Compound; Space group; Functional; E_vac − EF [eV]
tetragonal MnFe2Co3(103); P4/mmm; DFT-r2SCAN; 4.69
orthorhombic CaPtAl(101); Pnma; DFT-r2SCAN; 2.83